Calculations on AuAg$_{8}$ [I4/mmm] with r2SCAN yield an atomic volume of 17.3 Å^3/atom.
Calculations on the point defect Tl$_{In}$ in ordered LaIr$_{2}$In$_{0.5}$Ga$_{1.5}$ [P-4m2] (site fraction 1/4) with optPBE-vdW (remark: doubtful: it includes the strain energy of another functional's geometry) yield a substitution energy E$_{sub}$ of 0.99 eV.
With PET-OMat-S (machine-learned potential), we obtain for Li$_{3}$ZnSc$_{8}$Ni$_{4}$ [I4/mmm] a bulk modulus K of 57 GPa.
Calculations on the (010) surface of Pb4CdS5 [Immm] (11.7 Å film) with LDA (remark: doubtful: it includes the strain energy of another functional's geometry) yield a surface energy of 0.36 J m⁻².
Calculations on the neutral point defect V$_{Sn}$ in Sr$_{2}$Zn$_{6}$Sn$_{3}$ [P31m] (supercell of 33 atoms) with HSE06 yield an electronic density of states near the Fermi level (within about 0.4 eV) of 0.252 states/eV per atom.
With r2SCAN, we obtain for ordered BaTe$_{0.25}$Se$_{0.75}$ [Im-3m] a m$_{e}$* of 0.34 m_e.
Calculations on MgIn$_{2}$GeN$_{4}$ [I-42m] with HSE06 yield a computed widest band gap in the vicinity of the Fermi level of 1.954 eV and a computed energy gap between occupied and unoccupied states of 1.954 eV.
Calculations on the neutral point defect V$_{Pt}$ in Mo$_{5}$Pt$_{4}$ [I4/mmm] (27-atom cell, Mo-rich growth conditions) with HSE06 (remark: doubtful: it includes the strain energy of another functional's geometry) yield an E$_{f}$ of 3.09 eV.
With HSE06, we obtain for the (100) surface of VBiO3 [Pnma] (8.4 Å film) (remark: doubtful: this k-mesh is coarse for a metal) an E$_{vac}$ − E$_{VBM}$ of 5.07 eV.
Calculations on the point defect Ca$_{Lu}$ in lutetium fluoride [Pm-3m] (site fraction 1/8) with r²SCAN+D3(BJ)-ATM yield a total spin moment per cell of 0.979 Bohr magnetons and a largest on-site spin moment of 0.129 Bohr magnetons.
Calculations on the (100) surface of MnAuAg [I4mm] (8.3 Å film) with HSE06 (remark: doubtful: it includes the strain energy of another functional's geometry) yield a surface energy of 1.15 J m⁻².
Calculations on the (100) surface of V$_{4}$WRu [Cmmm] (10.5 Å thick film) with PBEsol yield an electronic density of states near the Fermi level (within about 0.2 eV) of 0.858 states/eV per atom.